Calculated properties

The neutral palladium self-interstitial (Pd_{i}) in Ca2Pd3Sb4 (I4/mmm) (36-atom cell, chemical potentials of the pure elements) was studied in OFR2 (remark: doubtful: it includes the strain energy of another functional's geometry), where its defect formation energy equals 0.03 eV.